Q: What does r2SCAN+rVV10 give for a pseudomorphic Cu film on Fe(110) (remark: this method missed its lab check on wetting)?
A: The energy per atom to add ML 1, referenced to strain-free bulk metal (negative if wetting) is -0.14 eV, the layer-resolved formation energy per atom, ML 2, relative to unstrained bulk metal is -0.03 eV, the layer-resolved formation energy per atom, ML 3, relative to unstrained bulk metal is 0.07 eV, the change in surface free energy from the first ML at 0 K, with the metal chemical potential set to the bulk metal is -0.40 J m⁻², the Eb per atom at 1 ML vs. free atoms (positive = bound) is 4.28 eV and the overlayer-to-subsurface energy difference per atom, E_sub − E_surf, for the first ML capped by one substrate layer is 0.44 eV.

Task: estimate the RPBE result for pseudomorphic Nb on Zr(0001) (remark: the same calculation in r2SCAN+rVV10 missed its lab check on wetting; the slab's magnetism may be an artefact).
Answer: energy per atom to add ML 1, referenced to strain-free bulk metal (negative if wetting) 0.77 eV, layer-resolved formation energy per atom, ML 2, relative to unstrained bulk metal -0.07 eV, layer-resolved formation energy per atom, ML 3, relative to unstrained bulk metal 0.29 eV, change in surface free energy from the first ML at 0 K, with the metal chemical potential set to the bulk metal 1.34 J m⁻², Eb per atom at 1 ML vs. free atoms (positive = bound) 5.62 eV and overlayer-to-subsurface energy difference per atom, E_sub − E_surf, for the first ML capped by one substrate layer -0.42 eV

Task: estimate the RPBE result for pseudomorphic Au on clean ZrN(100) (remark: the same calculation in r2SCAN+rVV10 missed its lab check on wetting).
Answer: energy per atom to add ML 1, referenced to strain-free bulk metal (negative if wetting) 0.14 eV, layer-resolved formation energy per atom, ML 2, relative to unstrained bulk metal 0.35 eV, layer-resolved formation energy per atom, ML 3, relative to unstrained bulk metal -0.04 eV, change in surface free energy from the first ML at 0 K, with the metal chemical potential set to the bulk metal 0.21 J m⁻² and Eb per atom at 1 ML vs. free atoms (positive = bound) 2.32 eV

Q: What does GGA-PBEsol give for a pseudomorphic Ir film on Ag(100) (remark: the same calculation in r2SCAN+rVV10 missed its lab check on wetting)?
A: The energy per atom to add ML 1, referenced to strain-free bulk metal (negative if wetting) is 2.07 eV, the layer-resolved formation energy per atom, ML 2, relative to unstrained bulk metal is -0.40 eV, the layer-resolved formation energy per atom, ML 3, relative to unstrained bulk metal is 0.22 eV, the change in surface free energy from the first ML at 0 K, with the metal chemical potential set to the bulk metal is 4.04 J m⁻², the Eb per atom at 1 ML vs. free atoms (positive = bound) is 6.30 eV and the overlayer-to-subsurface energy difference per atom, E_sub − E_surf, for the first ML capped by one substrate layer is -0.75 eV.

Q: What does RPBE give for the coherent Ni/Co(100) film-substrate system with Ni strained to an fcc Co substrate (remark: the same calculation in r2SCAN+rVV10 missed its lab check on wetting)?
A: The energy per atom to add ML 1, referenced to strain-free bulk metal (negative if wetting) is -0.13 eV, the layer-resolved formation energy per atom, ML 2, relative to unstrained bulk metal is 0.03 eV, the layer-resolved formation energy per atom, ML 3, relative to unstrained bulk metal is -0.02 eV, the change in surface free energy from the first ML at 0 K, with the metal chemical potential set to the bulk metal is -0.33 J m⁻², the Eb per atom at 1 ML vs. free atoms (positive = bound) is 4.26 eV and the overlayer-to-subsurface energy difference per atom, E_sub − E_surf, for the first ML capped by one substrate layer is 0.17 eV.

Q: What does rev-vdW-DF2 give for a pseudomorphic V film on Nb(110) (remark: the same calculation in r2SCAN+rVV10 missed its lab check on wetting)?
A: The energy per atom to add ML 1, referenced to strain-free bulk metal (negative if wetting) is 0.37 eV, the layer-resolved formation energy per atom, ML 2, relative to unstrained bulk metal is -0.04 eV, the layer-resolved formation energy per atom, ML 3, relative to unstrained bulk metal is 0.11 eV, the change in surface free energy from the first ML at 0 K, with the metal chemical potential set to the bulk metal is 0.77 J m⁻² and the overlayer-to-subsurface energy difference per atom, E_sub − E_surf, for the first ML capped by one substrate layer is -0.25 eV.

Task: estimate the GGA-PBEsol result for a pseudomorphic Ta film on Ir(100) (remark: the same calculation in r2SCAN+rVV10 missed its lab check on wetting).
Answer: energy per atom to add ML 1, referenced to strain-free bulk metal (negative if wetting) -0.41 eV, layer-resolved formation energy per atom, ML 2, relative to unstrained bulk metal -0.13 eV, layer-resolved formation energy per atom, ML 3, relative to unstrained bulk metal 0.23 eV, change in surface free energy from the first ML at 0 K, with the metal chemical potential set to the bulk metal -0.90 J m⁻², Eb per atom at 1 ML vs. free atoms (positive = bound) 9.34 eV and overlayer-to-subsurface energy difference per atom, E_sub − E_surf, for the first ML capped by one substrate layer -0.92 eV

Q: What does GGA-PBEsol give for a pseudomorphic Fe film on Mo(110) (remark: the same calculation in r2SCAN+rVV10 missed its lab check on wetting)?
A: The energy per atom to add ML 1, referenced to strain-free bulk metal (negative if wetting) is 0.07 eV, the layer-resolved formation energy per atom, ML 2, relative to unstrained bulk metal is 0.12 eV, the layer-resolved formation energy per atom, ML 3, relative to unstrained bulk metal is 0.28 eV, the change in surface free energy from the first ML at 0 K, with the metal chemical potential set to the bulk metal is 0.16 J m⁻², the Eb per atom at 1 ML vs. free atoms (positive = bound) is 5.59 eV and the overlayer-to-subsurface energy difference per atom, E_sub − E_surf, for the first ML capped by one substrate layer is 0.35 eV.

Q: What does GGA-PBEsol give for a pseudomorphic Nb film on Pt(100) (remark: the same calculation in r2SCAN+rVV10 missed its lab check on wetting)?
A: The energy per atom to add ML 1, referenced to strain-free bulk metal (negative if wetting) is -0.40 eV, the layer-resolved formation energy per atom, ML 2, relative to unstrained bulk metal is -0.29 eV, the layer-resolved formation energy per atom, ML 3, relative to unstrained bulk metal is 0.30 eV, the change in surface free energy from the first ML at 0 K, with the metal chemical potential set to the bulk metal is -0.84 J m⁻² and the overlayer-to-subsurface energy difference per atom, E_sub − E_surf, for the first ML capped by one substrate layer is -1.62 eV.

Q: What does r2SCAN+rVV10 give for pseudomorphic Ti on Al(111) (remark: this method missed its lab check on wetting)?
A: The energy per atom to add ML 1, referenced to strain-free bulk metal (negative if wetting) is 0.34 eV, the layer-resolved formation energy per atom, ML 2, relative to unstrained bulk metal is -0.03 eV, the layer-resolved formation energy per atom, ML 3, relative to unstrained bulk metal is 0.08 eV, the change in surface free energy from the first ML at 0 K, with the metal chemical potential set to the bulk metal is 0.80 J m⁻², the Eb per atom at 1 ML vs. free atoms (positive = bound) is 4.53 eV and the overlayer-to-subsurface energy difference per atom, E_sub − E_surf, for the first ML capped by one substrate layer is -0.85 eV.

Task: estimate the GGA-PBEsol result for pseudomorphic V on clean TiC(100) (remark: the same calculation in r2SCAN+rVV10 missed its lab check on wetting).
Answer: energy per atom to add ML 1, referenced to strain-free bulk metal (negative if wetting) 1.05 eV, layer-resolved formation energy per atom, ML 2, relative to unstrained bulk metal -0.39 eV, layer-resolved formation energy per atom, ML 3, relative to unstrained bulk metal -0.21 eV and change in surface free energy from the first ML at 0 K, with the metal chemical potential set to the bulk metal 1.80 J m⁻²

Q: What does RPBE give for pseudomorphic Ta on Au(100) (remark: the same calculation in r2SCAN+rVV10 missed its lab check on wetting)?
A: The energy per atom to add ML 1, referenced to strain-free bulk metal (negative if wetting) is 1.27 eV, the change in surface free energy from the first ML at 0 K, with the metal chemical potential set to the bulk metal is 2.31 J m⁻², the Eb per atom at 1 ML vs. free atoms (positive = bound) is 6.20 eV and the overlayer-to-subsurface energy difference per atom, E_sub − E_surf, for the first ML capped by one substrate layer is -1.43 eV.

Task: estimate the rev-vdW-DF2 result for pseudomorphic Ta on bare θ-TaN(0001), ending in Ta (remark: the same calculation in r2SCAN+rVV10 missed its lab check on wetting).
Answer: energy per atom to add ML 1, referenced to strain-free bulk metal (negative if wetting) -0.17 eV, layer-resolved formation energy per atom, ML 2, relative to unstrained bulk metal 0.10 eV, layer-resolved formation energy per atom, ML 3, relative to unstrained bulk metal 0.11 eV, change in surface free energy from the first ML at 0 K, with the metal chemical potential set to the bulk metal -0.37 J m⁻² and Eb per atom at 1 ML vs. free atoms (positive = bound) 8.43 eV

Q: What does r2SCAN+rVV10 give for a pseudomorphic Hf film on Ti(0001) (remark: this method missed its lab check on wetting; the slab's magnetism may be an artefact)?
A: The energy per atom to add ML 1, referenced to strain-free bulk metal (negative if wetting) is 0.26 eV, the layer-resolved formation energy per atom, ML 2, relative to unstrained bulk metal is 0.26 eV, the layer-resolved formation energy per atom, ML 3, relative to unstrained bulk metal is 0.22 eV, the change in surface free energy from the first ML at 0 K, with the metal chemical potential set to the bulk metal is 0.56 J m⁻², the Eb per atom at 1 ML vs. free atoms (positive = bound) is 6.43 eV and the overlayer-to-subsurface energy difference per atom, E_sub − E_surf, for the first ML capped by one substrate layer is 0.04 eV.

Q: What does r2SCAN+rVV10 give for a pseudomorphic Pd film on Cu(100) (remark: this method missed its lab check on wetting; this method wrongly makes the bulk metal magnetic)?
A: The energy per atom to add ML 1, referenced to strain-free bulk metal (negative if wetting) is -0.04 eV, the layer-resolved formation energy per atom, ML 2, relative to unstrained bulk metal is 0.21 eV, the layer-resolved formation energy per atom, ML 3, relative to unstrained bulk metal is 0.18 eV and the change in surface free energy from the first ML at 0 K, with the metal chemical potential set to the bulk metal is -0.11 J m⁻².

Q: What does RPBE give for pseudomorphic Ni on Al(100) (remark: the same calculation in r2SCAN+rVV10 missed its lab check on wetting)?
A: The energy per atom to add ML 1, referenced to strain-free bulk metal (negative if wetting) is -0.28 eV, the layer-resolved formation energy per atom, ML 2, relative to unstrained bulk metal is 0.38 eV, the layer-resolved formation energy per atom, ML 3, relative to unstrained bulk metal is 0.00 eV, the change in surface free energy from the first ML at 0 K, with the metal chemical potential set to the bulk metal is -0.55 J m⁻², the Eb per atom at 1 ML vs. free atoms (positive = bound) is 4.42 eV and the overlayer-to-subsurface energy difference per atom, E_sub − E_surf, for the first ML capped by one substrate layer is -0.76 eV.

Q: What does r2SCAN+rVV10 give for pseudomorphic Nb on Mg(0001) (remark: this method missed its lab check on wetting)?
A: The energy per atom to add ML 1, referenced to strain-free bulk metal (negative if wetting) is 1.80 eV, the layer-resolved formation energy per atom, ML 2, relative to unstrained bulk metal is -0.20 eV, the layer-resolved formation energy per atom, ML 3, relative to unstrained bulk metal is 0.20 eV, the change in surface free energy from the first ML at 0 K, with the metal chemical potential set to the bulk metal is 3.30 J m⁻², the Eb per atom at 1 ML vs. free atoms (positive = bound) is 4.96 eV and the overlayer-to-subsurface energy difference per atom, E_sub − E_surf, for the first ML capped by one substrate layer is -0.72 eV.

Task: estimate the r2SCAN+rVV10 result for a pseudomorphic Pt film on Al(111) (remark: this method missed its lab check on wetting).
Answer: energy per atom to add ML 1, referenced to strain-free bulk metal (negative if wetting) -0.82 eV, layer-resolved formation energy per atom, ML 2, relative to unstrained bulk metal 0.20 eV, layer-resolved formation energy per atom, ML 3, relative to unstrained bulk metal 0.18 eV, change in surface free energy from the first ML at 0 K, with the metal chemical potential set to the bulk metal -1.90 J m⁻², Eb per atom at 1 ML vs. free atoms (positive = bound) 6.93 eV and overlayer-to-subsurface energy difference per atom, E_sub − E_surf, for the first ML capped by one substrate layer -0.59 eV

Q: What does RPBE give for a pseudomorphic Co film on Ti(0001) (remark: the same calculation in r2SCAN+rVV10 missed its lab check on wetting; the slab's magnetism may be an artefact)?
A: The energy per atom to add ML 1, referenced to strain-free bulk metal (negative if wetting) is 0.01 eV, the layer-resolved formation energy per atom, ML 2, relative to unstrained bulk metal is 0.66 eV, the layer-resolved formation energy per atom, ML 3, relative to unstrained bulk metal is 0.40 eV, the change in surface free energy from the first ML at 0 K, with the metal chemical potential set to the bulk metal is 0.01 J m⁻², the Eb per atom at 1 ML vs. free atoms (positive = bound) is 4.35 eV and the overlayer-to-subsurface energy difference per atom, E_sub − E_surf, for the first ML capped by one substrate layer is -0.10 eV.

Task: estimate the GGA-PBEsol result for a pseudomorphic Os film on Ta(110) (remark: the same calculation in r2SCAN+rVV10 missed its lab check on wetting).
Answer: energy per atom to add ML 1, referenced to strain-free bulk metal (negative if wetting) 0.25 eV, layer-resolved formation energy per atom, ML 2, relative to unstrained bulk metal 0.93 eV, layer-resolved formation energy per atom, ML 3, relative to unstrained bulk metal 0.55 eV, change in surface free energy from the first ML at 0 K, with the metal chemical potential set to the bulk metal 0.53 J m⁻², Eb per atom at 1 ML vs. free atoms (positive = bound) 9.21 eV and overlayer-to-subsurface energy difference per atom, E_sub − E_surf, for the first ML capped by one substrate layer -0.25 eV

Q: What does RPBE give for a pseudomorphic Au film on Nb(100) (remark: the same calculation in r2SCAN+rVV10 missed its lab check on wetting)?
A: The energy per atom to add ML 1, referenced to strain-free bulk metal (negative if wetting) is -1.10 eV, the layer-resolved formation energy per atom, ML 2, relative to unstrained bulk metal is -0.19 eV, the layer-resolved formation energy per atom, ML 3, relative to unstrained bulk metal is 0.10 eV, the change in surface free energy from the first ML at 0 K, with the metal chemical potential set to the bulk metal is -1.59 J m⁻², the Eb per atom at 1 ML vs. free atoms (positive = bound) is 3.56 eV and the overlayer-to-subsurface energy difference per atom, E_sub − E_surf, for the first ML capped by one substrate layer is 1.63 eV.

Task: estimate the r2SCAN+rVV10 result for a pseudomorphic Fe film on Au(111) (remark: this method missed its lab check on wetting).
Answer: energy per atom to add ML 1, referenced to strain-free bulk metal (negative if wetting) 1.03 eV, layer-resolved formation energy per atom, ML 2, relative to unstrained bulk metal -0.04 eV, layer-resolved formation energy per atom, ML 3, relative to unstrained bulk metal 0.33 eV, change in surface free energy from the first ML at 0 K, with the metal chemical potential set to the bulk metal 2.27 J m⁻², Eb per atom at 1 ML vs. free atoms (positive = bound) 3.85 eV and overlayer-to-subsurface energy difference per atom, E_sub − E_surf, for the first ML capped by one substrate layer -0.65 eV

Task: estimate the GGA-PBEsol result for a pseudomorphic Ir film on W(100) (remark: the same calculation in r2SCAN+rVV10 missed its lab check on wetting).
Answer: energy per atom to add ML 1, referenced to strain-free bulk metal (negative if wetting) -0.94 eV, layer-resolved formation energy per atom, ML 2, relative to unstrained bulk metal 0.82 eV, layer-resolved formation energy per atom, ML 3, relative to unstrained bulk metal 0.57 eV, change in surface free energy from the first ML at 0 K, with the metal chemical potential set to the bulk metal -1.52 J m⁻², Eb per atom at 1 ML vs. free atoms (positive = bound) 9.32 eV and overlayer-to-subsurface energy difference per atom, E_sub − E_surf, for the first ML capped by one substrate layer 1.30 eV

Task: estimate the RPBE result for a pseudomorphic Ni film on Ir(100) (remark: the same calculation in r2SCAN+rVV10 missed its lab check on wetting).
Answer: energy per atom to add ML 1, referenced to strain-free bulk metal (negative if wetting) -0.33 eV, layer-resolved formation energy per atom, ML 2, relative to unstrained bulk metal 0.18 eV, layer-resolved formation energy per atom, ML 3, relative to unstrained bulk metal 0.06 eV, change in surface free energy from the first ML at 0 K, with the metal chemical potential set to the bulk metal -0.70 J m⁻², Eb per atom at 1 ML vs. free atoms (positive = bound) 4.46 eV and overlayer-to-subsurface energy difference per atom, E_sub − E_surf, for the first ML capped by one substrate layer 0.50 eV